First-principles data

- hexagonal TaMo₂CN₂ [P6̄m2, no. 187]: DFT-PBEsol lowest Γ-point phonon frequency excluding acoustic modes (imaginary reported as negative) 141.2 cm⁻¹, e-ph resistivity at 300 K (I ∥ ab) 15.36 μΩ·cm, c-axis ρe-ph at 300 K 13.82 μΩ·cm, e-ph coupling constant 0.292, electron mean free path (EMFP) at 300 K 9.953 nm